First-principles data

r2SCAN with a full core hole gives an O atom (neighbours Ga at 2.02 Å (which has 5 O), In at 2.19 Å (5 O), In at 2.30 Å (6 O), In at 2.37 Å (6 O)) in amorphous indium-gallium oxide (3:1 In:Ga) (quenched structure 6, no defects, broadening of 1 eV, energy axis shifted so the ZnO peak matches experiment) (remark: not checked against measurements; a learned potential made the glass) an O K-edge absorption cross section at the 1st of 4 peaks of 1.16 Mb, an oxygen K-edge photoabsorption cross section at peak 2 of 4 of 0.69 Mb, an O K-edge XANES peak cross-section (peak 3 of 4) of 0.52 Mb and an O K-edge XAS peak cross-section (peak 4 of 4) of 0.46 Mb.
r2SCAN with a full core hole predicts that an O atom (of a hydroxyl; neighbours Zn at 1.97 Å (which has 4 O), In at 2.14 Å (5 O), In at 2.55 Å (6 O); H at 0.974 Å; 0.97 Å from the defect) at interstitial H (charge +1; as a hydroxyl; nearest metals Zn at 2.3 Å, Ga at 2.6 Å, In at 2.6 Å, In at 2.7 Å and Ga at 2.9 Å) in amorphous multicomponent oxide with In, Ga and Zn cations in a mole ratio of 2:3:1 (convolved with a 1 eV broadening function, energies calibrated on the observed peak of ZnO) (remark: not checked against measurements; a learned potential made the glass) has an O K-edge absorption cross section at the 1st of 4 peaks of 1.16 Mb, an oxygen K-edge photoabsorption cross section at peak 2 of 4 of 1.17 Mb, an O K-edge XANES peak cross-section (peak 3 of 4) of 0.51 Mb and an O K-edge XAS peak cross-section (peak 4 of 4) of 0.49 Mb.
r2SCAN with a full core hole predicts that an O atom (neighbours Ga at 1.85 Å (which has 4 O), Zn at 1.91 Å (4 O), In at 2.16 Å (5 O); 1.68 Å from the defect) at an O vacancy (charge +2; the missing O was bonded to 1 In, 1 Ga and 2 Zn; nearest metals Zn at 1.9 Å, Ga at 2.0 Å, Zn at 2.4 Å, In at 2.5 Å and Ga at 3.2 Å) in amorphous InGaZnO4 (1 eV broadening, energy scale calibrated to ZnO's measured peak) (remark: not checked against measurements; a learned potential made the glass) has an O K-edge absorption cross section at the 1st of 2 peaks of 1.20 Mb and an oxygen K-edge photoabsorption cross section at peak 2 of 2 of 0.52 Mb.
r2SCAN with a full core hole predicts that an O atom (neighbours Zn at 2.05 Å (which has 5 O), In at 2.09 Å (6 O), Zn at 2.10 Å (5 O), In at 2.13 Å (6 O)) in amorphous indium-zinc oxide (2:1 In:Zn) (quenched structure 1, no defects, broadening of 1 eV, energy axis shifted so the ZnO peak matches experiment) (remark: not checked against measurements; a learned potential made the glass) has an O K-edge absorption cross section at the 1st of 3 peaks of 1.04 Mb, an oxygen K-edge photoabsorption cross section at peak 2 of 3 of 0.81 Mb and an O K-edge XANES peak cross-section (peak 3 of 3) of 0.70 Mb.
r2SCAN with a full core hole predicts that an O atom (neighbours Ga at 1.83 Å (which has 4 O), Zn at 1.90 Å (4 O), In at 2.13 Å (5 O)) in amorphous In-Ga-Zn oxide (In:Ga:Zn = 1:2:1) (defect-free, quenched sample 6, 1 eV broadening, energy scale calibrated to ZnO's measured peak) (remark: not checked against measurements; a learned potential made the glass) has a X-ray absorption cross section at the single peak of the oxygen K edge of 1.38 Mb.
r2SCAN with a full core hole predicts that an O atom (neighbours Ga at 1.85 Å (which has 5 O), Zn at 1.93 Å (4 O), Ga at 1.96 Å (5 O)) in amorphous In-Ga-Zn oxide (In:Ga:Zn = 1:3:6) (defect-free, quenched sample 5, 1 eV broadening, energy scale calibrated to ZnO's measured peak) (remark: not checked against measurements; a learned potential made the glass) has an O K-edge absorption cross section at the 1st of 4 peaks of 0.83 Mb, an oxygen K-edge photoabsorption cross section at peak 2 of 4 of 0.85 Mb, an O K-edge XANES peak cross-section (peak 3 of 4) of 0.85 Mb and an O K-edge XAS peak cross-section (peak 4 of 4) of 0.37 Mb.
r2SCAN with half a core hole predicts that an O atom (neighbours Ga at 2.00 Å (which has 4 O), In at 2.15 Å (5 O), In at 2.24 Å (6 O), In at 2.39 Å (6 O); 2.19 Å from the defect) at an O vacancy (charge +2; the missing O was bonded to 1 In and 3 Ga; nearest metals Ga at 2.2 Å, Ga at 2.3 Å, Ga at 2.3 Å, In at 2.7 Å and Ga at 3.0 Å) in amorphous In-Ga oxide (In:Ga = 1:1) (1 eV broadening, energy scale calibrated to ZnO's measured peak) (remark: not checked against measurements; a learned potential made the glass) has an O K-edge absorption cross section at the 1st of 3 peaks of 1.62 Mb, an oxygen K-edge photoabsorption cross section at peak 2 of 3 of 0.57 Mb and an O K-edge XANES peak cross-section (peak 3 of 3) of 0.90 Mb.
r2SCAN with a full core hole predicts that an O atom (neighbours Ga at 1.98 Å (which has 6 O), In at 2.11 Å (5 O), In at 2.12 Å (5 O)) in amorphous indium-gallium oxide (1:5 In:Ga) (quenched structure 7, no defects, broadening of 1 eV, energy axis shifted so the ZnO peak matches experiment) (remark: not checked against measurements; a learned potential made the glass) has an O K-edge absorption cross section at the 1st of 4 peaks of 0.76 Mb, an oxygen K-edge photoabsorption cross section at peak 2 of 4 of 0.88 Mb, an O K-edge XANES peak cross-section (peak 3 of 4) of 0.70 Mb and an O K-edge XAS peak cross-section (peak 4 of 4) of 0.34 Mb.
r2SCAN with a full core hole predicts that an O atom (of a hydroxyl; neighbours Ga at 1.92 Å (which has 4 O), Zn at 2.01 Å (4 O), Zn at 2.28 Å (5 O); H at 1.025 Å; 1.02 Å from the defect) at interstitial H (charge +1; as a hydroxyl; nearest metals Ga at 2.2 Å, Ga at 2.4 Å, Zn at 2.5 Å, Zn at 2.7 Å and Zn at 2.9 Å) in amorphous gallium-zinc oxide (1:2 Ga:Zn) (convolved with a 1 eV broadening function, energies calibrated on the observed peak of ZnO) (remark: not checked against measurements; a learned potential made the glass) has a X-ray absorption cross section at the single peak of the oxygen K edge of 1.29 Mb.
r2SCAN with a full core hole predicts that an O atom (neighbours Zn at 1.96 Å (which has 4 O), Zn at 2.02 Å (4 O), In at 2.24 Å (5 O), In at 2.26 Å (6 O)) in amorphous In-Zn oxide (In:Zn = 1:1) (defect-free, quenched sample 6, 1 eV broadening, energy scale calibrated to ZnO's measured peak) (remark: not checked against measurements; a learned potential made the glass) has an O K-edge absorption cross section at the 1st of 3 peaks of 1.02 Mb, an oxygen K-edge photoabsorption cross section at peak 2 of 3 of 1.03 Mb and an O K-edge XANES peak cross-section (peak 3 of 3) of 0.85 Mb.
r2SCAN with a full core hole predicts that an O atom (neighbours Ga at 1.92 Å (which has 4 O), Zn at 1.94 Å (4 O), Zn at 2.00 Å (4 O), Zn at 2.16 Å (4 O)) in amorphous gallium-zinc oxide (2:1 Ga:Zn) (quenched structure 4, no defects, broadening of 1 eV, energy axis shifted so the ZnO peak matches experiment) (remark: not checked against measurements; a learned potential made the glass) has an O K-edge absorption cross section at the 1st of 4 peaks of 1.21 Mb, an oxygen K-edge photoabsorption cross section at peak 2 of 4 of 0.72 Mb, an O K-edge XANES peak cross-section (peak 3 of 4) of 0.55 Mb and an O K-edge XAS peak cross-section (peak 4 of 4) of 0.49 Mb.
r2SCAN with half a core hole predicts that an O atom (neighbours Ga at 1.77 Å (which has 4 O), Ga at 1.79 Å (5 O)) in amorphous gallium-zinc oxide (5:1 Ga:Zn) (quenched structure 1, no defects, broadening of 1 eV, energy axis shifted so the ZnO peak matches experiment) (remark: not checked against measurements; a learned potential made the glass) has an O K-edge absorption cross section at the 1st of 2 peaks of 0.90 Mb and an oxygen K-edge photoabsorption cross section at peak 2 of 2 of 0.95 Mb.
r2SCAN with a full core hole predicts that an O atom (neighbours Ga at 1.88 Å (which has 5 O), Ga at 1.92 Å (5 O), Ga at 1.93 Å (5 O), In at 2.39 Å (6 O)) in amorphous multicomponent oxide with In, Ga and Zn cations in a mole ratio of 1:3:2 (quenched structure 8, no defects, broadening of 1 eV, energy axis shifted so the ZnO peak matches experiment) (remark: not checked against measurements; a learned potential made the glass) has an O K-edge absorption cross section at the 1st of 3 peaks of 1.26 Mb, an oxygen K-edge photoabsorption cross section at peak 2 of 3 of 0.66 Mb and an O K-edge XANES peak cross-section (peak 3 of 3) of 0.86 Mb.
LAK with a full core hole on r2SCAN geometries predicts that an O atom (of a hydroxyl; neighbours Ga at 1.91 Å (which has 4 O), Zn at 2.23 Å (5 O), In at 2.30 Å (6 O); H at 1.012 Å; 1.01 Å from the defect) at interstitial H (charge +1; as a hydroxyl; nearest metals Ga at 2.2 Å, Zn at 2.4 Å, Zn at 2.6 Å, Ga at 2.9 Å and In at 2.9 Å) in amorphous multicomponent oxide with In, Ga and Zn cations in a mole ratio of 2:1:3 (convolved with a 1 eV broadening function, energies calibrated on the observed peak of ZnO) (remark: not checked against measurements; a learned potential made the glass) has an O K-edge absorption cross section at the 1st of 3 peaks of 0.98 Mb, an oxygen K-edge photoabsorption cross section at peak 2 of 3 of 1.56 Mb and an O K-edge XANES peak cross-section (peak 3 of 3) of 0.40 Mb.
LAK with a full core hole on r2SCAN geometries predicts that an O atom (neighbours Ga at 1.87 Å (which has 4 O), Ga at 1.88 Å (4 O), Zn at 1.99 Å (4 O)) in amorphous gallium-zinc oxide (1:1 Ga:Zn) (quenched structure 6, no defects, broadening of 1 eV, energy axis shifted so the ZnO peak matches experiment) (remark: not checked against measurements; a learned potential made the glass) has an O K-edge absorption cross section at the 1st of 2 peaks of 1.07 Mb and an oxygen K-edge photoabsorption cross section at peak 2 of 2 of 1.00 Mb.
r2SCAN with half a core hole gives an O atom (of a hydroxyl; neighbours In at 2.26 Å (which has 6 O), In at 2.32 Å (5 O), In at 2.41 Å (6 O); H at 0.990 Å; 0.99 Å from the defect) at interstitial H (charge +1; as a hydroxyl; nearest metals In at 2.6 Å, In at 2.7 Å, In at 2.9 Å, In at 3.0 Å and In at 3.2 Å) in amorphous indium-zinc oxide (5:1 In:Zn) (convolved with a 1 eV broadening function, energies calibrated on the observed peak of ZnO) (remark: not checked against measurements; a learned potential made the glass) an O K-edge absorption cross section at the 1st of 2 peaks of 0.91 Mb and an oxygen K-edge photoabsorption cross section at peak 2 of 2 of 1.36 Mb.
LAK with a full core hole on r2SCAN geometries predicts that an O atom (neighbours Ga at 1.83 Å (which has 4 O), In at 2.12 Å (5 O), In at 2.26 Å (6 O)) in amorphous indium-gallium oxide (1:2 In:Ga) (quenched structure 5, no defects, broadening of 1 eV, energy axis shifted so the ZnO peak matches experiment) (remark: not checked against measurements; a learned potential made the glass) has a X-ray absorption cross section at the single peak of the oxygen K edge of 1.24 Mb.
LAK with a full core hole on r2SCAN geometries gives an O atom (of a hydroxyl; neighbours Zn at 2.05 Å (which has 4 O), Zn at 2.10 Å (5 O), In at 2.30 Å (6 O); H at 0.969 Å; 0.97 Å from the defect) at interstitial H (charge +1; as a hydroxyl; nearest metals Zn at 2.4 Å, Zn at 2.5 Å, Zn at 2.6 Å, Zn at 2.7 Å and In at 2.7 Å) in amorphous indium-zinc oxide (1:2 In:Zn) (convolved with a 1 eV broadening function, energies calibrated on the observed peak of ZnO) (remark: not checked against measurements; a learned potential made the glass) an O K-edge absorption cross section at the 1st of 3 peaks of 1.25 Mb, an oxygen K-edge photoabsorption cross section at peak 2 of 3 of 0.96 Mb and an O K-edge XANES peak cross-section (peak 3 of 3) of 0.51 Mb.
r2SCAN with half a core hole predicts that an O atom (neighbours Zn at 1.96 Å (which has 4 O), Zn at 1.97 Å (4 O), Zn at 2.04 Å (4 O), Zn at 2.05 Å (4 O)) in amorphous Ga-Zn oxide (Ga:Zn = 1:5) (defect-free, quenched sample 6, 1 eV broadening, energy scale calibrated to ZnO's measured peak) (remark: not checked against measurements; a learned potential made the glass) has an O K-edge absorption cross section at the 1st of 3 peaks of 1.35 Mb, an oxygen K-edge photoabsorption cross section at peak 2 of 3 of 0.56 Mb and an O K-edge XANES peak cross-section (peak 3 of 3) of 0.64 Mb.
LAK with a full core hole on r2SCAN geometries predicts that an O atom (neighbours In at 2.06 Å (which has 5 O), In at 2.15 Å (6 O), In at 2.20 Å (6 O), In at 2.36 Å (6 O)) in amorphous indium-gallium oxide (2:1 In:Ga) (quenched structure 3, no defects, broadening of 1 eV, energy axis shifted so the ZnO peak matches experiment) (remark: not checked against measurements; a learned potential made the glass) has an O K-edge absorption cross section at the 1st of 3 peaks of 0.96 Mb, an oxygen K-edge photoabsorption cross section at peak 2 of 3 of 0.68 Mb and an O K-edge XANES peak cross-section (peak 3 of 3) of 0.82 Mb.
r2SCAN with a full core hole gives an O atom (of a hydroxyl; neighbours Zn at 1.99 Å (which has 4 O), In at 2.17 Å (6 O), Ga at 2.27 Å (5 O); H at 0.982 Å; 0.98 Å from the defect) at interstitial H (charge +1; as a hydroxyl; nearest metals Zn at 2.3 Å, Ga at 2.6 Å, Ga at 2.7 Å, In at 2.9 Å and Zn at 2.9 Å) in amorphous multicomponent oxide with In, Ga and Zn cations in a mole ratio of 1:1:4 (convolved with a 1 eV broadening function, energies calibrated on the observed peak of ZnO) (remark: not checked against measurements; a learned potential made the glass) an O K-edge absorption cross section at the 1st of 3 peaks of 1.11 Mb, an oxygen K-edge photoabsorption cross section at peak 2 of 3 of 1.39 Mb and an O K-edge XANES peak cross-section (peak 3 of 3) of 0.50 Mb.
LAK with a full core hole on r2SCAN geometries gives an O atom (neighbours Ga at 1.82 Å (which has 4 O), Zn at 2.08 Å (4 O), Zn at 2.09 Å (4 O), In at 2.26 Å (4 O); 2.1 Å from the defect) at an O vacancy (charge 0; the missing O was bonded to 1 In and 2 Ga; nearest metals In at 1.6 Å, Ga at 1.7 Å, Ga at 2.2 Å, Zn at 3.4 Å and Zn at 3.5 Å) in amorphous multicomponent oxide with In, Ga and Zn cations in a mole ratio of 2:1:1 (convolved with a 1 eV broadening function, energies calibrated on the observed peak of ZnO) (remark: not checked against measurements; a learned potential made the glass) an O K-edge absorption cross section at the 1st of 4 peaks of 1.14 Mb, an oxygen K-edge photoabsorption cross section at peak 2 of 4 of 0.73 Mb, an O K-edge XANES peak cross-section (peak 3 of 4) of 0.46 Mb and an O K-edge XAS peak cross-section (peak 4 of 4) of 0.48 Mb.
LAK with a full core hole on r2SCAN geometries predicts that an O atom (neighbours In at 2.08 Å (which has 5 O), In at 2.21 Å (5 O), Zn at 2.22 Å (6 O), In at 2.40 Å (5 O)) in amorphous multicomponent oxide with In, Ga and Zn cations in a mole ratio of 5:1:6 (quenched structure 7, no defects, broadening of 1 eV, energy axis shifted so the ZnO peak matches experiment) (remark: not checked against measurements; a learned potential made the glass) has an O K-edge absorption cross section at the 1st of 3 peaks of 1.12 Mb, an oxygen K-edge photoabsorption cross section at peak 2 of 3 of 0.64 Mb and an O K-edge XANES peak cross-section (peak 3 of 3) of 0.81 Mb.
r2SCAN with a full core hole gives an O atom (neighbours Ga at 1.79 Å (which has 4 O), Ga at 1.95 Å (5 O), Zn at 1.97 Å (4 O)) in amorphous multicomponent oxide with In, Ga and Zn cations in a mole ratio of 1:4:1 (quenched structure 6, no defects, broadening of 1 eV, energy axis shifted so the ZnO peak matches experiment) (remark: not checked against measurements; a learned potential made the glass) an O K-edge absorption cross section at the 1st of 4 peaks of 1.00 Mb, an oxygen K-edge photoabsorption cross section at peak 2 of 4 of 0.74 Mb, an O K-edge XANES peak cross-section (peak 3 of 4) of 0.73 Mb and an O K-edge XAS peak cross-section (peak 4 of 4) of 0.65 Mb.